Hg3Tl4O2 [C2/m] / r²SCAN+rVV10 / ε<sub>1</sub> at 633 nm: 6.9 / imaginary part of the dielectric constant at a wavelength of 633 nm: 18
BaLa<sub>2</sub>Si<sub>6</sub> [P6/mmm, hexagonal] / r2SCAN / ε<sub>1</sub> at 633 nm: -9.1 / imaginary part of the dielectric constant at a wavelength of 633 nm: 11
Pd<sub>5</sub>Zn<sub>2</sub>P [Pbam, orthorhombic] / r2SCAN / ε<sub>1</sub> at 633 nm: -5.3 / imaginary part of the dielectric constant at a wavelength of 633 nm: 21
BaRuGe [P4/nmm, tetragonal] / r²SCAN+rVV10 / ε<sub>1</sub> at 633 nm: 3.9 / imaginary part of the dielectric constant at a wavelength of 633 nm: 12
Rh<sub>2</sub>Ga [Pnma, orthorhombic] / r2SCAN / ε<sub>1</sub> at 633 nm: -10 / imaginary part of the dielectric constant at a wavelength of 633 nm: 33
Ho3Ag3Ga8 [Immm] / r2SCAN / ε<sub>1</sub> at 633 nm: 2.1 / imaginary part of the dielectric constant at a wavelength of 633 nm: 34
ScPd<sub>6</sub>Cu [Fm-3m, cubic] / r2SCAN / ε<sub>1</sub> at 633 nm: -0.16 / imaginary part of the dielectric constant at a wavelength of 633 nm: 20
LiY<sub>2</sub>Te<sub>3</sub> [Immm, orthorhombic] / r²SCAN+rVV10 / ε<sub>1</sub> at 633 nm: 5.8 / imaginary part of the dielectric constant at a wavelength of 633 nm: 1.1